acetylacetone (enol) adsorbed on α-cristobalite SiO2(101) with 2.4 OSiMe3 and 2.4 OH per nm², coverage 0.61 per nm², reacted: C6H11O2 (with CH3 from the surface, on Si), 1 O-H bond opened and 1 O-H bond formed / HSE06-D3//r²SCAN+rVV10 (remark: not checked against measurements; one of several forms of this termination; other products may be lower) / energy of reactive adsorption from the gas phase, negative for exothermic adsorption: -1.36 eV
Si2Cl6 adsorbed on bare Si(100), with buckled dimers (p(2×2)), coverage 0.85 per nm², reacted: split into Si2Cl5 (on Si) and Cl (on Si), 1 Si-Cl bond opened / r²SCAN+rVV10 (remark: this method missed its lab check; other products may be lower) / energy of reactive adsorption from the gas phase, negative for exothermic adsorption: -2.78 eV